Simulation summary

We ran WC on a (001)-oriented tetragonal AgTi2 surface (I4/mmm) (thickness t = 12.1 Å) and found that its work function is 3.49 eV.
We ran revPBE on a two-dimensional (2D) nanosheet of monoclinic SnVS3Se (P21/m) (2-layer slab) and found that its work function is 5.53 eV.
We ran r²SCAN on a (10-10)-oriented hexagonal Pt2Si surface (thickness t = 16.9 Å) and found that its surface energy is 1.60 J/m2.
When a (001)-oriented monoclinic NiCo5 surface (P2/m) (thickness t = 12.0 Å) is calculated with GGA-PBEsol, the mean distance to the nearest neighbour is 2.405 Å, the distance between the film's outermost nuclei is 9.925 Å and the shortest distance between two atoms is 2.390 Å.
When a (010)-oriented orthorhombic CoMgF4 surface (Cmmm) (thickness t = 9.9 Å) is calculated with GGA-PBEsol, the surface energy is 0.62 J/m2.
When a (010)-oriented orthorhombic AlGa2P3 surface (Imm2) (thickness t = 17.5 Å) is calculated with PBE0@PBE, the calculated band gap is 2.52 eV.
When the (110) surface of LiFe2ZnAs2 (Pmma) (3.8 Å film) is calculated with GGA-PBE (remark: doubtful), the density of states within about 0.2 eV of the Fermi level is 1.054 states/eV per atom.
When O_i^{0} in rhombohedral ordered Sn0.5Ge0.5 (R-3m) (28-atom supercell, Sn-rich conditions) is calculated with SCAN (remark: doubtful: it includes the strain energy of another functional's geometry), the formation energy is -1.67 eV.
When orthorhombic SiO2 (Pna21) is calculated with GGA-PBE, the formation energy is -2.70 eV/atom. In the lab, SiO2 (α-quartz, P3121) shows a formation enthalpy of -217 kcal/mol.
When Sb substituting for S (site 2 of 3) in Cd5ZnS5Se (P2) (1 in 10) is calculated with PBE+D3(BJ), the calculated gap between filled and empty levels is 0.000 eV.
When Au substituting for Sn (3-fold site) in Sn2SiS4 (P21/c) (1 in 8) is calculated with rev-vdW-DF2, the lattice constant a is 8.182 Å, the lattice constant b is 8.236 Å, the lattice constant c is 11.43 Å, the mean distance from the doped site to its 3 nearest neighbours is 2.477 Å and the change in volume per atom is 0.039 %.
When the (11-20) surface of EuSnN2 (P3m1) (3.8 Å film) is calculated with GGA-PBE, the largest spin moment on one atom is 6.354 μB.
When a (100)-oriented orthorhombic ordered Zr0.5Ti0.5Si surface (Pmn21) (thickness t = 5.6 Å) is calculated with GGA-PBEsol (remark: doubtful: it includes the strain energy of another functional's geometry), the surface energy is 2.13 J/m2.
We ran MACE-MPA-0 (machine-learned potential) on a (110)-oriented zinc-blende GaAs surface (thickness t = 22.0 Å) and found that its surface energy is 0.57 J/m2. Measurements on the (110) surface of GaAs (F-43m) find a surface energy of 0.86 J/m² (zinc-blende, (110) face).
We ran revPBE+D3(BJ) on tetragonal Ca3BN3 (P4/mmm) and found that its calculated smallest direct gap is 0.672 eV.
When a (11-20)-oriented rhombohedral TaLi2SbO6 surface (R-3) (thickness t = 5.2 Å) is calculated with PW91, the calculated band gap is 2.45 eV.